Ge2V2O5 in P-3m1 by hybrid DFT (HSE06) → calculated band gap 0.00 eV
Pb4 S1 Se2 Te1 in Cm, +0.75% biaxial strain in the (100) plane by DFT (PBEsol) → calculated band gap 0.26 eV